Simulation summary

monoclinic HfO2 (space group P21/c), Al on Hf's site next to Al on Hf's site, net spin 1 μB at charge -1 and 0 μB at charge -2, in a metastable form at charge -2 by HSE06 (remark: one charge is never the lowest (negative U); one vibration describes it poorly; the host also self-traps holes; from an extrapolated curve; such barriers missed their lab check, and real ones can be far lower) => hole capture barrier Eb (classical, CCD, initial charge state q = -2) 0.00 eV, activation barrier for capture of a hole at charge -2, Marcus model 0.01 eV